DFT results

## hexagonal Ca2P3Pd6 (No. 189)
r2SCAN results
density: 7.12 g/cm³
energy above competing phases: 14 meV/atom
cohesive energy: 4.40 eV/atom
states at Fermi level: 0.24 per eV per atom

## MgBe2As2 (P-3m1)
r2SCAN+rVV10 results
density: 4.05 g/cm³
energy above competing phases: -62 meV/atom
cohesive energy: 3.59 eV/atom

## tetragonal Au5CuSi (No. 123)
r2SCAN results
density: 15.17 g/cm³
energy above competing phases: 33 meV/atom
cohesive energy: 3.67 eV/atom
states at Fermi level: 0.29 per eV per atom

## tetragonal BiCaIn2 (No. 123)
r2SCAN+rVV10 results
density: 7.24 g/cm³
energy above competing phases: 38 meV/atom
cohesive energy: 2.97 eV/atom
states at Fermi level: 0.38 per eV per atom

## tetragonal Ag2MgSnTe4 (No. 121)
r2SCAN+rVV10 results
density: 5.46 g/cm³
energy above competing phases: 42 meV/atom
cohesive energy: 3.04 eV/atom

## sulvanite-type Cu3S4Ta (No. 215)
r2SCAN+rVV10 results
density: 5.13 g/cm³
energy above competing phases: -39 meV/atom
cohesive energy: 4.83 eV/atom

## TlPaO3 (Pm-3m)
r2SCAN results
density: 9.57 g/cm³
energy above competing phases: -44 meV/atom
cohesive energy: 6.34 eV/atom

## orthorhombic Ga3LaSr (No. 63)
r2SCAN+rVV10 results
density: 5.50 g/cm³
energy above competing phases: 13 meV/atom
cohesive energy: 3.74 eV/atom
states at Fermi level: 0.52 per eV per atom